First-principles data

r²SCAN run on Fe3Ni (No. 223) finished: density = 8.06 g/cm³, energy above competing phases = 40 meV/atom, cohesive energy = 4.68 eV/atom, states at Fermi level = 0.70 per eV per atom
r²SCAN run on TiFeCoAl (F-43m) finished: density = 6.59 g/cm³, energy above competing phases = -14 meV/atom, cohesive energy = 4.88 eV/atom
r2SCAN+rVV10 run on HgAsO3 (No. 162) finished: density = 6.91 g/cm³, energy above competing phases = -8 meV/atom, cohesive energy = 3.56 eV/atom
r²SCAN run on TaSi2 (Cccm) finished: density = 9.10 g/cm³, cohesive energy = 6.14 eV/atom, states at Fermi level = 0.393 per eV per atom; vs expt.: TaSi2 (C40, P6222): density = 9.07 g/cm³
r²SCAN run on Nd2Co3Al9 (Cmcm) finished: density = 5.21 g/cm³, energy above competing phases = 24 meV/atom, states at Fermi level = 0.45 per eV per atom
r²SCAN run on K4PbGe3 (No. 218) finished: density = 3.46 g/cm³, energy above competing phases = 13 meV/atom, cohesive energy = 2.53 eV/atom
GGA-PBEsol run on LiAl3Si6 (No. 51) finished: density = 2.31 g/cm³, energy above competing phases = 79 meV/atom, states at Fermi level = 0.21 per eV per atom
r2SCAN+U run on Ni2Rh3O8 (R-3m) finished: density = 6.09 g/cm³, energy above competing phases = 182 meV/atom, states at Fermi level = 0.40 per eV per atom
r2SCAN+rVV10 run on CsAgCuNbTe4 (No. 40) finished: density = 5.61 g/cm³, energy above competing phases = -4 meV/atom, cohesive energy = 3.68 eV/atom
r2SCAN+rVV10 run on Ba3SiO (No. 62) finished: density = 4.99 g/cm³, energy above competing phases = -32 meV/atom, cohesive energy = 4.32 eV/atom
r2SCAN+U run on Ca2V2O7 (P21/c) finished: density = 3.00 g/cm³
r2SCAN+rVV10 run on LaY5Te4 (No. 166) finished: density = 5.80 g/cm³, energy above competing phases = 155 meV/atom, cohesive energy = 4.77 eV/atom, states at Fermi level = 0.53 per eV per atom
r2SCAN+rVV10 run on KSr2Ir (No. 166) finished: density = 3.76 g/cm³, energy above competing phases = 222 meV/atom, cohesive energy = 3.04 eV/atom, states at Fermi level = 0.54 per eV per atom
r²SCAN run on BaLaAlSiO6 (F-43m) finished: density = 6.51 g/cm³, energy above competing phases = 200 meV/atom, cohesive energy = 6.36 eV/atom
r²SCAN run on pyrochlore lutetium titanate finished: density = 7.41 g/cm³, energy above competing phases = 19 meV/atom, cohesive energy = 7.04 eV/atom; vs expt.: density = 7290 kg/m³
r2SCAN+rVV10 run on Tl2HgSe2 (No. 36) finished: density = 8.35 g/cm³, energy above competing phases = 39 meV/atom, cohesive energy = 2.48 eV/atom
r²SCAN run on gadolinium metaborate (No. 161) finished: density = 4.20 g/cm³, cohesive energy = 6.83 eV/atom
r2SCAN+rVV10 run on GeSbTe3 (R-3) finished: density = 5.86 g/cm³, energy above competing phases = -15 meV/atom, cohesive energy = 2.98 eV/atom
r²SCAN run on Hf2(CN2)N2 (P-3m1) finished: density = 8.20 g/cm³, energy above competing phases = -41 meV/atom, cohesive energy = 6.94 eV/atom
r²SCAN run on orthorhombic platinum silicide (No. 62) finished: density = 12.29 g/cm³, energy above competing phases = -32 meV/atom, cohesive energy = 5.86 eV/atom, states at Fermi level = 0.223 per eV per atom; vs expt.: density = 12.4 g/cm³ (orthorhombic, 298 K)
r2SCAN+D4 run on SbTe2 (No. 164) finished: density = 6.49 g/cm³, energy above competing phases = 68 meV/atom, states at Fermi level = 0.68 per eV per atom
r²SCAN run on Cs6Sn2O7 (P21/c) finished: density = 4.93 g/cm³, energy above competing phases = 15 meV/atom, cohesive energy = 3.69 eV/atom
r²SCAN run on ordered AuIn0.25Ga0.75O2 (No. 194) finished: density = 10.15 g/cm³, cohesive energy = 4.23 eV/atom
r²SCAN run on Pr3Os4Ge13 (Pm-3n) finished: density = 9.22 g/cm³, energy above competing phases = 81 meV/atom, states at Fermi level = 0.43 per eV per atom
r2SCAN+U run on maricite-type AgMnVO4 finished: density = 5.26 g/cm³
r²SCAN run on LiCu (No. 221) finished: density = 4.73 g/cm³, energy above competing phases = 126 meV/atom, cohesive energy = 2.64 eV/atom, states at Fermi level = 0.29 per eV per atom
GGA-PBEsol run on TiTaIrPtSi2 (Pmm2) finished: density = 11.03 g/cm³, energy above competing phases = 140 meV/atom
r²SCAN run on RuBeSi (No. 43) finished: density = 6.87 g/cm³, energy above competing phases = -116 meV/atom, cohesive energy = 5.57 eV/atom
r²SCAN run on ZrTi5C3 (No. 12) finished: density = 4.88 g/cm³, energy above competing phases = 71 meV/atom, cohesive energy = 6.45 eV/atom, states at Fermi level = 0.60 per eV per atom
r²SCAN run on Ta8WRe3Au12 (No. 99) finished: density = 18.58 g/cm³, energy above competing phases = 68 meV/atom, cohesive energy = 5.77 eV/atom, states at Fermi level = 0.42 per eV per atom
r2SCAN+D4 run on BiAsO3 (No. 2) finished: density = 7.15 g/cm³, energy above competing phases = 29 meV/atom
r2SCAN+rVV10 run on tantalum oxytriiodide (No. 12) finished: density = 6.18 g/cm³, energy above competing phases = 7 meV/atom, cohesive energy = 4.37 eV/atom